DFT results

Ba3Fe2SnO9 [P4/mmm] by PBEsol+DMFT => largest local d moment surviving at long times in the paramagnet 3.845 μ_B, maximum equal-time d-shell moment 3.996 μ_B
Zn7Co5Ca [C2] by PBEsol+DMFT => largest local d moment surviving at long times in the paramagnet 0.803 μ_B, maximum equal-time d-shell moment 1.528 μ_B
Rh2MoO6 [P42/mnm] by PBEsol+DMFT => largest local d moment surviving at long times in the paramagnet 0.000 μ_B, maximum equal-time d-shell moment 1.519 μ_B
Fe3S (100) [I-4], 8.9 Å thick film by PBEsol+DMFT => largest local d moment surviving at long times in the paramagnet 2.358 μ_B, maximum equal-time d-shell moment 2.625 μ_B
1T-NbSe2, substitutional Zr impurity at the Nb site, 11.1% Zr substitution by PBEsol+DMFT => largest local d moment surviving at long times in the paramagnet 0.187 μ_B, maximum equal-time d-shell moment 1.715 μ_B
AlVSc2O6 [R3] by PBEsol+DMFT => largest local d moment surviving at long times in the paramagnet 1.925 μ_B, maximum equal-time d-shell moment 2.138 μ_B
Pd4W [I4/m] by PBEsol+DMFT => largest local d moment surviving at long times in the paramagnet 0.028 μ_B, maximum equal-time d-shell moment 0.770 μ_B, quasiparticle mass renormalisation 1.028
GaMnLa3S7 [P6_3], substitutional Se impurity at the S site (site 1 of 3), 1-in-14 replacement by PBEsol+DMFT (remark: not the ground state) => largest local d moment surviving at long times in the paramagnet 4.700 μ_B, maximum equal-time d-shell moment 4.732 μ_B
Ni4HfP2 (001) [P4_2/mnm], 5.3 Å thick film by PBEsol+DMFT => largest local d moment surviving at long times in the paramagnet 0.109 μ_B, maximum equal-time d-shell moment 1.005 μ_B, quasiparticle mass renormalisation 1.391
CuCo7 [Fm-3m], neutral Cu vacancy, 32-atom supercell by PBEsol+DMFT => largest local d moment surviving at long times in the paramagnet 1.026 μ_B, maximum equal-time d-shell moment 1.686 μ_B
Zn2Pt2RhIrSc2 [P-4m2] by PBEsol+DMFT => largest local d moment surviving at long times in the paramagnet 0.059 μ_B, maximum equal-time d-shell moment 1.116 μ_B, quasiparticle mass renormalisation 1.032
FeNb2B2 [P4/mbm] by PBEsol+DMFT => largest local d moment surviving at long times in the paramagnet 1.668 μ_B, maximum equal-time d-shell moment 2.213 μ_B
SrCu2B2O6 [I4/mcm], Al substituting for B, 1 in 8 by PBEsol+DMFT (remark: not the ground state) => largest local d moment surviving at long times in the paramagnet 0.850 μ_B, maximum equal-time d-shell moment 0.939 μ_B
HfCrFeAl [F-43m], (110) surface, 8.6 Å film by PBEsol+DMFT => largest local d moment surviving at long times in the paramagnet 3.472 μ_B, maximum equal-time d-shell moment 3.713 μ_B
FeZnPO5 [P-1], neutral O vacancy (site 2 of 5), 32-atom supercell by PBEsol+DMFT => largest local d moment surviving at long times in the paramagnet 4.722 μ_B, maximum equal-time d-shell moment 4.747 μ_B
NiPd4Co3 [P-6m2], substitutional Ag impurity at the Pd site (site 2 of 2), 25% Ag substitution by PBEsol+DMFT => largest local d moment surviving at long times in the paramagnet 1.729 μ_B, maximum equal-time d-shell moment 1.930 μ_B